When SiIN(C(CH3)(NCH3))(CH3) adsorbed on Co/Si-terminated CoSi2(110) is calculated with rev-vdW-DF2, the shortest bond from adsorbate N to surface Si is 1.76 Å, the shortest bond from adsorbate C to surface Si is 2.02 Å, the shortest bond from adsorbate Si to surface Co is 2.16 Å, the shortest bond from adsorbate Si to surface Si is 2.52 Å, the longest C-N bond length within the adsorbate is 1.49 Å and the C-C bond length within the adsorbate is 1.53 Å.